Simulation summary

Crystal & Space group & Case & Theory & Remark & Result \\
\hline
monoclinic ZrO2 & P21/c, #14 & Nb_Zr, charge -1, spin 1, about C1 symmetry, nucleus: Zr with 7 O at 2.07 to 2.26 Å, 3.43 Å from the atom with the most spin & PBEsol on HSE06 geometries & not checked against measurements & ⁹¹Zr nuclear quadrupole coupling constant (NQCC) -20.8 MHz \\
(110)-oriented silicon in which every top surface atom carries one H atom & - & etch step (*Si)(*SiH)2SiF + F(g) → (*SiH)2SiF2 + *Si• (F• breaking the Si-Si back bond), cell area 1.25 nm² & HSE06-D3(BJ)//r2SCAN+rVV10 & its k-points omit Γ, so the gap may be too wide & calculated energy gap E_g of the thin slab with its surface states prior to the reaction 2.51 eV; vacuum-aligned HOMO level of the starting slab -5.70 eV; slab LUMO energy vs. vacuum before the reaction step -3.18 eV; calculated E_g of the thin slab with adsorbed products, surface states included 1.49 eV \\
Ni3Al & Pm-3m & antisite disorder, long-range order parameter 0.74, where 1 is ordered and 0 random, begun with parallel moments, atoms at rest, averaged over directions, two spin channels in parallel & PBEsol + Kubo-Greenwood & not checked against measurements; spin mixing could raise it; spin-orbit coupling, which is left out, would probably raise it; functionals differ widely on it; any ferromagnetism of this host is weak, and may not be real & residual electrical resistivity 73.7 μΩ-cm \\
zinc-blende GaSb & F-43m, #216 & Nb_Ga & r2SCAN+rVV10 & - & niobium Bader net charge at a total defect charge of 0 0.96 e \\
hydroxylated α-Al2O3(1-102), with 4.1 terminal OH and 4.1 bridging OH per nm² & - & ordered monolayer of the silanetriol C18H40O3Si (O-H* + R-Si(OH)3 → O-Si(OH)2R* + H2O, R = octadecyl), 4.11 molecules per nm², 1 per cell & rev-vdW-DF2 & this kind of calculation missed its lab check; the silanes aren't cross-linked & d_SAM (top uncoated-surface atom to top adsorbate atom, excl. H) 17.2 Å \\
tetragonal Ta & P42/mnm, #136 & B_i, most stable position, B coordination: 7 Ta & DFT-r2SCAN & - & B Bader charge -1.54 e; boron atomic volume V from Bader partitioning 11.4 Å³ \\
In-Ga-O in the amorphous phase (In:Ga at. ratio 2:1) & - & random atom, defects: none & r2SCAN ΔSCF & not checked against measurements; a learned potential made the glass & site-averaged O 1s CLS (64 sites, site BE minus mean O BE in the defect-free film) 0.03 eV; O 1s core-level binding energy shift relative to the O average in the defect-free film (minimum over 64 sites) -0.69 eV; ΔBE(O 1s) relative to the O mean in the defect-free film (max of 64 sites) 1.03 eV; 1-sigma scatter of the oxygen 1s core-electron binding energy shift (ΔCEBE) across 64 sites 0.41 eV; O 1s core-level shift (CLS) from the mean O 1s binding energy of the defect-free film, averaged over the 10 sites with 2 In and 1 Ga nearest neighbours -0.18 eV; O 1s core-level shift (CLS) from the mean O 1s binding energy of the defect-free film, averaged over the 10 sites with 2 In and 2 Ga nearest neighbours 0.50 eV \\
wurtzite GaN & P63mc & Ca on Ga's site next to interstitial F, charge -1, spin 1/2, about C1 symmetry, nucleus: Ca with 1 F at 2.19 Å and 4 N at 2.22 to 2.40 Å, part of the defect, 2.4 Å from the atom with the most spin & PBEsol on HSE06 geometries & - & Voronoi spin population of the atom 0.029 electrons \\
polar orthorhombic (Pca21) Hf0.5Zr0.5O2 with Lu on 6.25% of the cation sites and compensating vacancies on 1.56% of the O sites & - & (001) film at +2% biaxial strain, one quasi-random Hf15Zr15Lu2O63 cell, uniform polarization reversal with the polar and spacer layers swapping roles & r2SCAN+rVV10 & - & mean anion travel with respect to the cation sublattice 0.495 Å; effective charge of an anion over its travel -1.87 e \\
reaction Rh(C2H4)2(Cp)* → Rh(C2H4)(Cp)* + C2H4* on Rh(111) precovered with 7.6 CO per nm² & - & supercell area of 1.57 nm² & RPBE//rev-vdW-DF2 & the reactant is unbound in this method, so this means little & E_TS − E_IS, with the adsorbed reactant as initial state 2.70 eV \\
T-phase (P42/nmc) Hf0.5Zr0.5O2 (101) film with 6 layers of metal ions and vacuum on both sides & - & indexed on a 3.6 × 3.6 × 5.2 Å cell, Hf and Zr in alternate planes, with 2 H2O taken up on each face, doped with 2 N for O and 1 O vacancy per 45 Å² cell, dopants in the outermost cation layer at the face with the higher vacuum level before doping & PBEsol on r2SCAN+rVV10 geometries & not checked against measurements; sensitive to the arrangement of H & doping-induced change in the vacuum-level step (face with the higher undoped vacuum level minus face with the lower) -0.60 eV \\
SiClF2* dissociation to SiF2* + Cl* over Si-terminated HfSi(210) (lattice constants b < c < a) & - & - & r2SCAN+rVV10//rev-vdW-DF2 & the same calculation in rev-vdW-DF2 missed its lab check & E_TS − E_IS, with the adsorbed reactant as initial state 0.13 eV \\
bare Ir(111) & - & ordered monolayer of C6H6O (R-OH → RO* + ½ H2, R = phenyl), 4.49 molecules per nm², 2 per cell & optB88-vdW on rev-vdW-DF2 geometries & not checked against measurements; a thicker slab probably binds a little more strongly & monolayer formation energy per molecule from the uncoated substrate and the vapor (negative values favorable) -0.45 eV \\
monoclinic HfO2 & P21/c & La on Hf's site next to Sn on Hf's site, charge 0, spin 1/2, about C1 symmetry, nucleus: Hf with 7 O at 2.03 to 2.21 Å, 2.18 Å from the atom with the most spin & PBEsol on HSE06 geometries & the isotropic part lacks core polarization & isotropic hyperfine coupling constant of ¹⁷⁷Hf -8.76 MHz; dipolar ¹⁷⁷Hf hyperfine coupling constant T (A∥ = a_iso + 2T) -0.41 MHz \\
wurtzite-type Zn0.67Mg0.33O containing Sc at 8.33% of cation sites and charge-balancing cation vacancies at 4.17% of cation sites & - & fully relaxed, single Zn26Mg16Sc4O48 SQS & DFT (LDA) & not checked against measurements & lattice parameter a 3.265 Å; unit-cell parameter c 4.935 Å \\
near-interface V_O, SiO2 on Si-strained Si0.75Ge0.25(110) & - & d = 5.1 Å from interface 1 into a-SiO2, local coordination 2 × Si & HISS & one site in one model; a metastable level in HSE06; the carrier is trapped on other atoms nearby; its rebonding leaves an atom further out short of a bond; the defect moves or rebonds away from this site; not converged with the cell's size; the same calculation in HSE06 missed its lab check & +2/+1 trap level above the Si0.75Ge0.25 valence band edge 0.13 eV \\
an O vacancy with added H near the interface of amorphous HfO2 on amorphous SiO2 (model 2) & - & 1.0 Å into the amorphous HfO2 from interface 1 & DFT-r2SCAN & one site in one model; the passivant doesn't stay bonded at the defect; a nearby site is lower; a lower state of another sort isn't counted; its depth differs with its charge; the same calculation in HSE06 missed its lab check & E(+3/+1) − E_V, with E_V of amorphous HfO2 1.96 eV \\
SiH3 on Br/Mo(321) at an Br precoverage of 6.3 atoms/nm² & - & supercell area of 1.11 nm² & rev-vdW-DF2 & the layer rearranges into a higher form than its reference, and a lower one may exist & shortest Si–Mo bond length between adsorbate and surface 2.52 Å; shortest H–Mo bond length between adsorbate and surface 1.85 Å; longest Si–H bond in the adsorbed species 1.69 Å \\
amorphous SiO2 surface with 4.1 OH groups per nm² & - & band of the Si-O stretch of OH bonded to Si (mixed with the motion of the slab's own bonds; the lower in wavenumber of 2 such; 3 modes per cell), 1.5 nm² surface cell & r2SCAN+rVV10 & such values missed their lab check in r2SCAN+rVV10; one small patch, and a learned potential made the glass & harmonic wave number of the lowest-energy mode in the band 926 cm^-1; highest harmonic normal-mode frequency within the band 962 cm^-1; harmonic wavenumber ν̃ probed by a surface-normal electric field 949 cm^-1; harmonic vibrational wavenumber for polarisation in the surface plane 929 cm^-1 \\
gas-phase dissociative electron attachment e⁻ + Sn(dmae)2 → Sn(dmae) + dmae⁻ & - & dmae: 2-dimethylaminoethoxo & PBE0-D3(BJ)//ωB97X-D3(BJ) & not checked against measurements & thermochemical onset at 0 K 2.18 eV \\
second transition state in the aqueous cleavage of the Si-C bond of SiF3-CH2NH2 (a cluster model of a low-k film, as made or after a plasma) by OH⁻ & - & 3 further explicit waters, etchant at 1 mol/L, associative path; at this point: Si-O forms and H transfer & B3LYP-D4/C-PCM & - & Si–C_LG distance (LG: leaving group) 1.924 Å; absolute value of the imaginary frequency 94 cm^-1; Si···O distance for the bond being formed 2.496 Å; angle of the bond being formed to the leaving-group bond 80 degrees \\
H-covered AlN(0001)-(2×2) surface with N adatoms & - & reaction GeH4(g) + H* → GeH3* + H2(g) (exchange with a surface group; the molecule's H atom bonds to the surface group's H atom, and the rest of the molecule stays on the surface) at a surface N adatom, 1.00 nm² supercell & RPBE//r2SCAN+rVV10 & not checked against measurements; the product isn't quite the equation's & reverse reaction barrier relative to the adsorbed product state 0.51 eV \\
Ge(111) surface whose outermost atoms are each bonded to one terminal H & - & ordered monolayer of the alkyne C10H18 (Ge-H* + R-C≡CH → Ge-CH=CHR*, R = octyl) & r2SCAN+rVV10 on rev-vdW-DF2 geometries & not checked against measurements; a small difference, which magnifies errors & reaction energy per additional molecule as coverage goes from 3.61 to 4.81 nm⁻² (negative if favourable) -2.9 eV \\
cubic ordered AlSb0.125As0.875 & F-43m, #216 & O_i, atomically ordered alloy & DFT-HSE06 & this charge state isn't settled & d_min(O–Al), q = +2 1.83 Å \\